compound & space group & case & theory & remark & result \\
\hline
gas-phase negative ion formation via e⁻ + TeCl(NH2) → Te(NH2) + Cl⁻ & - & - & B2GP-PLYP-D3(BJ)//ωB97X-D3(BJ) & not checked against measurements & 0 K thermochemical threshold energy -0.81 eV \\
ferroelectric orthorhombic HfO2 & - & diffusion of the C_O-V_O complex, path: the lowest for long-range travel along one line, charge -2 & GGA-PBEsol & not checked against measurements & E_mig 2.83 eV \\
the aqueous cleavage of the Si-C bond of Si(OH)F2-CH2SiH3 (a cluster model of SiC or SiCO) by F⁻ & - & 3 further explicit waters, etchant at 1 mol/L, associative path & ωB97M-V/SMD//B3LYP-D4 & this method missed its lab check & free energy of the pre-reaction complex with respect to the isolated reactants at 25 °C 12.9 kJ mol⁻¹; Gibbs free energy of the first transition state (Si-F bond formation) relative to the separated reactants at 25 °C 23.0 kJ mol⁻¹; Gibbs energy of the addition intermediate at 25 °C measured from the isolated reactants 1.8 kJ mol⁻¹; Gibbs energy of the second transition state relative to the separated reactants (Si-O forms, Si-C breaks and H transfer, 25 °C) 137.8 kJ/mol; Gibbs energy ΔG of the post-reactive complex relative to the reactants at infinite separation (25 °C) -88.8 kJ mol⁻¹ \\
amorphous In-Ga-Zn oxide (In:Ga:Zn = 1:1:2) & - & O atom (neighbours Ga at 1.86 Å (which has 4 O), Zn at 1.97 Å (4 O), In at 2.04 Å (5 O); 3.13 Å from the defect) at an O vacancy (charge 0; the missing O was bonded to 1 In and 2 Ga; nearest metals Ga at 1.5 Å, Ga at 1.6 Å, In at 2.3 Å, Zn at 3.1 Å and Ga at 3.4 Å) & LAK with a full core hole on r2SCAN geometries & such values missed their lab check; a learned potential made the glass & defect-induced shift of the same atom's O K-edge onset -0.65 eV; O K-edge XAS centroid shift vs. the same atom in the defect-free structure 0.07 eV \\
gaseous Si(iPr)Cl2 & - & name: dichloro(isopropyl)silicon & binary-encounter-Bethe (BEB) theory on Hartree-Fock orbitals with an ωB97M-V threshold & not checked against measurements & maximum total electron-impact ionization cross section 16.9 Å²; electron energy at the ionization cross section maximum 71 eV \\
cubic zinc-blende AlN with 16.7% of the cations substituted by Zn and 8.33% by V & - & zero stress, one Al36Zn8V4N48 special quasirandom structure (SQS) & HSE06 on r2SCAN+rVV10 geometries & not checked against measurements & highest occupied level relative to that of the wurtzite phase, aligned at the anions 0.34 eV; CBO with respect to the wurtzite phase (anion-aligned, positive if higher than in wurtzite) -0.45 eV \\
gaseous antimony triiodide (SbI3) & - & Sb atom (bonded to 3 I), isolated molecular species & r2SCAN ΔSCF on r2SCAN+rVV10 geometries & its lab check passed, but lacked some of these elements & XPS chemical shift of Sb 3d5/2 vs. Sb bonded to 3 H in SbH3(g) 1.05 eV; Sb 3d5/2 initial-state shift vs. Sb bound to 3 H in SbH3(g) 2.16 eV; final-state contribution to the Sb 3d5/2 core-level shift relative to Sb bonded to 3 H in gas-phase SbH3 -1.11 eV \\
(0001)-oriented β-Si3N4 with 6.0 NH2 and 6.0 NH surface species per nm² & - & band of the N-H stretch of weakly hydrogen-bonded NH bonded to two Si (one mode per cell) at the reacting site before the step N-H* + SiMe2(NMe2)2 → N-SiMe2(NMe2)* + HNMe2, cell area 1.5 nm² & rev-vdW-DF2 & - & mean internuclear distance r of the bonds taking part in the stretch 1.032 angstrom \\
Sc2O3 in non-crystalline form & - & reaction Sc-O + H2O → Sc-OH + H-O of one molecule with one Sc-O bond, at one 2.11 Å bond picked for a low transition state and for a low product, with the attacked Sc bonded to 6 O, and the leaving O to 4 Sc at angles of 101°, 104° and 113° to the bond & PBE0-D3(BJ) on r2SCAN+rVV10 geometries & a learned potential made the glass & calculated band gap at Γ of the host cell before the molecule is added 5.94 eV; calculated cell bandgap at the Γ point with the molecule adjacent, prior to reaction 6.01 eV \\
diamond (C) & - & Cu at a substitutional site, charge +1, spin 1, about C3v symmetry, nucleus: C with 3 C at 1.49 to 1.52 Å and 1 Cu at 1.79 Å, 1.79 Å from the atom with the most spin, mean of 3 alike & DD-PBE0 on HSE06 geometries & - & isotropic ¹³C hyperfine coupling constant 25.0 MHz; ¹³C anisotropic hyperfine parameter b (A∥ = a + 2b) 21.6 MHz; N↑ − N↓ in the atom's Voronoi cell 0.346 electrons \\
a-InGaZnO4 cooled at a rate of 270 × 10¹² K/s & - & Zn atom (neighbours O at 1.90, 2.01 and 2.04 Å; H at 1.63 Å; nearest metal Zn at 2.68 Å; 1.63 Å from the defect) at an O vacancy holding one H (charge 0; as H on metal; the missing O was bonded to 1 In, 1 Ga and 2 Zn; nearest metals Zn at 1.7 Å, In at 2.1 Å, Ga at 2.3 Å, Zn at 2.4 Å and In at 3.4 Å) & HSE06 on r2SCAN geometries & not checked against measurements; a learned potential made the glass; it may ionize in a larger cell; the isotropic part lacks core polarization; this form is never the stable one in HSE06 & A_iso(⁶⁷Zn) 92.0 MHz; principal ⁶⁷Zn HFCC (smallest in magnitude) 88.0 MHz; intermediate-magnitude principal value of the ⁶⁷Zn hyperfine tensor 89.0 MHz; zinc-67 principal hyperfine parameter A of largest magnitude 101 MHz \\
ligand redistribution TiBr4(g) + SiCl4(g) → TiBr3Cl(g) + SiBrCl3(g) & - & - & PW6B95-D3(BJ)//ωB97X-D3(BJ) & not checked against measurements & enthalpy of reaction at 298 K 8.2 kJ mol⁻¹ \\
amorphous SiO2 surface bearing 4.1 OH per square nanometre & - & etch step (*O)3Si(OH) + HF(g) → (*O)3SiF + H2O(g) (HF replacing OH), four-coordinate silicon site, initial bond distances to oxygen 1.60, 1.63, 1.64 and 1.64 Å, 1.45 nm² cell & ωB97M-V//r2SCAN+rVV10 with a CCSD(T) cluster correction & r2SCAN+rVV10 missed its lab check on barriers; one patch of a glass that a learned potential made; one site of one small amorphous model; the surface is metastable, as it has a lower form & activation energy from the adsorbed state 1.39 eV; apparent activation barrier relative to the separated reactants 0.92 eV; reverse reaction barrier with the products still adsorbed 1.45 eV \\
helium–lithium neutral-atom pair in isolation & - & collision: head-on, energy: CM frame, electronic state: lowest found & scalar-relativistic CCSD(T) & not checked against measurements & turning-point distance for a collision energy of 1 eV 1.292 angstrom; turning-point distance for a collision energy of 3 eV 1.026 angstrom; turning-point distance for a collision energy of 10 eV 0.770 angstrom; turning-point distance for a collision energy of 30 eV 0.542 angstrom; turning-point distance for a collision energy of 100 eV 0.3038 angstrom; turning-point distance for a collision energy of 300 eV 0.151 angstrom \\
rhombohedral perovskite LaAlO3 & - & Al-site Pt & r²SCAN & this charge state isn't settled & shortest Pt–O bond length, q = +3 1.94 angstrom; off-center displacement of Pt (charge state +3) 0.01 angstrom; shortest Pt–O bond length, q = +2 1.96 angstrom; off-center displacement of Pt (charge state +2) 0.00 angstrom; shortest Pt–O bond length, q = +1 1.99 angstrom; off-center displacement of Pt (charge state +1) 0.00 angstrom \\
SrTiO3 in non-crystalline form & - & reaction Ti-O + H2O → Ti-OH + H-O of one molecule with one Ti-O bond, at one 1.87 Å bond picked as typical, with the attacked Ti bonded to 4 O, and the leaving O to 2 Ti and 2 Sr at angles of 89°, 91° and 136° to the bond, in the product & r2SCAN+rVV10 & a learned potential made the glass; other bonds change too & internuclear distance r between the attacked titanium and the leaving oxygen 2.46 angstrom; Ti···O separation of the attacked centre and the guest molecule's O 1.96 angstrom; separation between the incoming molecule's O and the transferred H 3.21 angstrom; O···H distance (leaving atom to transferred atom) 0.97 angstrom \\
bare Rh(111) & - & C atom (in C4H9S; bonded to 3 H and C) of reacted BuSH (split into C4H9S (on Rh) and H (on Rh)), coverage 1.01 per nm² & r2SCAN ΔSCF on r2SCAN+rVV10 geometries & its lab check passed, but had no case like this; other products may be lower & C 1s binding energy (referenced to the Fermi level, calibrated to one measured line) 284.46 eV \\
pristine molybdenum (110) substrate & - & surface Mo atom (bonded to H and 10 Mo; level with the adsorbate-free surface's top heavy atom; one of 2 alike) beside reacted H2 (split into 2 × H (on Mo)), at a coverage of 0.89/nm² & r2SCAN ΔSCF on r2SCAN+rVV10 geometries & other products may be lower & Mo 3d5/2 binding energy (referenced to the Fermi level, calibrated to one measured line) 227.71 eV; XPS chemical shift of Mo 3d5/2 from the substrate component -0.19 eV; Mo 3d5/2 initial-state shift vs. the substrate line -0.06 eV; relaxation contribution to the Mo 3d5/2 chemical shift with respect to the substrate peak -0.13 eV \\
an isolated pair of neutral Be and Ti atoms & - & lowest electronic state found, the interaction energy over the bare nuclei's repulsion & scalar-relativistic r2SCAN & not checked against measurements; r2SCAN's free Ti atom has a configuration that isn't the lowest in CCSD(T) & screening function at r = 2 Å -0.000543; screening function at r = 2.2 Å -0.00147 \\
BaCu & #194 & relaxed using the r2SCAN functional & r²SCAN & without dispersion, so weakly bound layers or chains may lie too far apart & areal ballistic conductance for transport normal to the (0001) plane 0.205 ×10¹⁵ S/m²; areal ballistic conductance for transport normal to the (10-10) plane 0.229 ×10¹⁵ S/m²; areal ballistic conductance for transport normal to the (11-20) plane 0.227 ×10¹⁵ S/m²; areal ballistic conductance for transport normal to the (10-11) plane 0.236 ×10¹⁵ S/m² \\
an isolated pair of neutral F and Zn atoms & - & lowest electronic state found, positive if the Zn end is positive & scalar-relativistic r2SCAN & - & dipole moment function μ(R) at R = 1 Å -1.91 D; dipole moment function μ(R) at R = 1.1 Å -0.99 D; dipole moment function μ(R) at R = 1.2 Å -0.28 D; dipole moment function μ(R) at R = 1.3 Å 0.32 D; dipole moment function μ(R) at R = 1.4 Å 0.87 D; dipole moment function μ(R) at R = 1.5 Å 1.40 D \\
a-In–Ga–Zn–O with cation ratio In:Ga:Zn = 5:1:3 & - & O atom (bonded to 3 In and 1 Ga at 1.86 to 2.39 Å), pristine, quenched model 3 & r2SCAN with semicore states & such values missed their lab check; a learned potential made the glass & C_Q(¹⁷O) 2.06 MHz \\
interstitial C at the Σ11 (113)[1-10] symmetric tilt grain boundary in L12 Al3Sc & - & with 0.9 solute atoms per square nanometre & GGA-PBEsol & not checked against measurements & lowest segregation energy relative to the same kind of site in bulk Al3Sc (negative if bound) -0.41 eV \\
an O vacancy with added S near the interface of amorphous Al2O3 on amorphous InGaZnO4 & - & 5.1 Å into the amorphous Al2O3 from interface 1 & r²SCAN & one site in one model; a nearby site is lower; a lower state of another sort isn't counted; a lower structure may be missing; not checked against measurements & sulfur binding energy (positive when bound, relative to the free atom) for a charge-conserving reaction at q = +2 2.06 eV; dissociation energy for release of a free S atom, E_F at midgap of a-InGaZnO4 2.06 eV; energy gain on capture of a free S atom (positive if bound), Fermi level at the a-InGaZnO4 conduction band minimum 3.16 eV \\